Crystal & Space group & Case & Functional & Remark & Result \\
\hline
Rh4Ni & I4/m & - & HSE06 & - & computed bandgap energy 0.00 eV \\
La5Ag & P4/mmm & +3% biaxial strain in the (110) plane, other dimensions held & HSE12s & without LO-TO splitting & highest phonon wavenumber at q = 0 (without LO–TO splitting) 88 cm-1 \\